Si on Hf's site near the interface of monoclinic HfO2(001) on amorphous SiO2 (1.3 Å into the monoclinic HfO2 from interface 1, at a site bonded to 7 O) was studied in HSE06 (remark: one site in one model; involves a charge at which the stack's own anions bond to each other; this method missed its lab check), where its defect level (+2/0) measured from the valence band edge of monoclinic HfO2 equals 1.21 eV, its E_CBM(monoclinic HfO2) − ε(+2/0) equals 4.47 eV, its thermodynamic charge-state transition energy (+2/0) measured from the valence band top of amorphous SiO2 equals 1.76 eV and its trap depth below the conduction band of amorphous SiO2, +2/0 transition equals 5.71 eV.